a-Al–Ca–Si–O (21.6 at.% Al, 9.2 at.% Ca, 9.2 at.% Si and 60 at.% O) was studied in DFT (r2SCAN) (remark: a learned potential made the glass), where its static dielectric constant equals 7.89.
Within r2SCAN+rVV10, a-Si–B–Li–O (21.9 at.% Si, 10.6 at.% B, 5.3 at.% Li and 62.3 at.% O) (remark: a learned potential made the glass) is found to have a mean bond length of 1.616 Å and a formation energy of -2.79 eV/atom.
CoTaB metallic glass (atomic ratio Co:Ta:B = 68:6:26) was studied in DFT (r2SCAN) (remark: a learned potential made the glass), where its density equals 9.169 g/cm³, its mean coordination equals 12.1, its mean bond length equals 2.404 Å and its formation energy equals -0.0419 eV/atom.
Within r2SCAN with HSE06's shift, amorphous Ge34Ga24Se42 (remark: a learned potential made the glass) is found to have a refractive index at 1550 nm of 3.668.
Within r2SCAN+rVV10, a-AsSe (atomic ratio As:Se = 39:61) (remark: a learned potential made the glass) is found to have a density of 4.407 g/cm³, a Young's modulus of 15.0 GPa, a mean coordination of 2.40, a mean bond length of 2.425 Å and a formation energy of -0.0287 eV/atom.
Within r2SCAN with HSE06's shift, a-AgS (atomic ratio Ag:S = 18:82) (remark: a learned potential made the glass) is found to have a refractive index at 1550 nm of 3.296.
Within r2SCAN+rVV10, a-La–Hf–O–N (24.8 at.% La, 16.5 at.% Hf, 35.8 at.% O and 22.9 at.% N) (remark: a learned potential made the glass) is found to have a density of 7.358 g/cm³, a Young's modulus of 86.9 GPa, a mean coordination of the cations of 5.77, a mean bond length of 2.350 Å and a formation energy of -2.85 eV/atom.
Within r2SCAN with HSE06's shift, a-Zn–Ge–O (32.7 at.% Zn, 11.5 at.% Ge and 55.8 at.% O) (remark: a learned potential made the glass) is found to have a refractive index at 633 nm of 1.930.
a-Zr–Ta–Al–O (18.8 at.% Zr, 10.8 at.% Ta, 2.2 at.% Al and 68.1 at.% O) was studied in r2SCAN+rVV10 (remark: a learned potential made the glass), where its density equals 6.219 g/cm³, its Young's modulus equals 116 GPa, its mean coordination of the cations equals 6.09, its mean bond length equals 2.064 Å and its formation energy equals -3.38 eV/atom.
a-Si–Al–Ca–O–N (25 at.% Si, 10.9 at.% Al, 4.4 at.% Ca, 37.6 at.% O and 22.1 at.% N) was studied in r2SCAN with HSE06's shift (remark: a learned potential made the glass), where its theoretical Tauc gap equals 5.32 eV and its refractive index at 633 nm equals 1.761.
a-Zr–La–Hf–O (26.9 at.% Zr, 4.4 at.% La, 2.7 at.% Hf and 65.9 at.% O) was studied in r2SCAN+rVV10 (remark: a learned potential made the glass), where its density equals 5.972 g/cm³, its Young's modulus equals 139 GPa, its mean coordination of the cations equals 6.68, its mean bond length equals 2.190 Å and its formation energy equals -3.69 eV/atom.
amorphous Ti80Si20 oxide was studied in r2SCAN+rVV10 (remark: a learned potential made the glass), where its density equals 3.565 g/cm³, its Young's modulus equals 104 GPa, its mean coordination of the cations equals 5.23, its mean bond length equals 1.884 Å and its formation energy equals -3.20 eV/atom.
amorphous Si28Te58Se14 was studied in r2SCAN+rVV10 (remark: a learned potential made the glass), where its density equals 4.332 g/cm³, its Young's modulus equals 14.2 GPa, its mean coordination equals 2.60, its mean bond length equals 2.522 Å and its formation energy equals -0.0541 eV/atom.
a-La–Hf–Si–Nb–O (10.5 at.% La, 9.5 at.% Hf, 7.1 at.% Si, 6.8 at.% Nb and 66 at.% O) was studied in r2SCAN+rVV10 (remark: a learned potential made the glass), where its density equals 6.039 g/cm³, its Young's modulus equals 86.7 GPa, its mean coordination of the cations equals 6.02, its mean bond length equals 2.169 Å and its formation energy equals -3.43 eV/atom.
a-GeSiAsSe (atomic ratio Ge:Si:As:Se = 19:22:7:52) was studied in r2SCAN with HSE06's shift (remark: a learned potential made the glass), where its refractive index at 1550 nm equals 2.654.
a-Hf–Sr–O (22.2 at.% Hf, 16.7 at.% Sr and 61.1 at.% O) was studied in r2SCAN+rVV10 (remark: a learned potential made the glass), where its density equals 7.114 g/cm³, its Young's modulus equals 96.9 GPa, its mean coordination of the cations equals 6.23, its mean bond length equals 2.305 Å and its formation energy equals -3.56 eV/atom.